First-principles data

chlorine-covered silicon (111) surface, reaction SiCl2(g) + Cl* → SiCl3* (insertion in a surface bond) at a surface Si atom, 1.15 nm² surface cell; r2SCAN+rVV10; Si-Si internuclear distance across the new bond in the optimized product structure: 2.48 Å; length of the newly formed Si-Cl bond in the product: 2.03 Å